| Compound | Case | Theory | Remark | Reaction energy (each species adsorbed separately) [eV] |
|---|---|---|---|---|
| HCOOH(ads) → COOH(ads) + H(ads) on Mo(110) at a PhEt precoverage of 1.7 nm⁻² | 1.75 nm² cell, PhEt: ethylbenzene | optB88-vdW//rev-vdW-DF2 | not checked against measurements; the search may have missed a lower arrangement of the layer | -0.49 |
| the reaction Ru(CH3NC(CH2)NCH3)(Me-amd)* → Ru(Me-amd)* + CH3NC(CH2)NCH3* on Ru(10-11) | Me-amd: N,N'-dimethylacetamidinate | r²SCAN+rVV10//rev-vdW-DF2 | this method puts whole depositions too far uphill | 0.30 |